First-principles data

| Crystal | System | Theory | Remark | ¹⁷O C_Q [MHz] |
|---|---|---|---|---|
| amorphous InGaZnO4 generated with a cooling rate of 270 K/ps | O atom (bonded to 3 In and 1 Zn at 2.00 to 2.20 Å), melt-quench model no. 3, without defects | LAK on r²SCAN geometries | such values missed their lab check; a learned potential made the glass | 3.03 |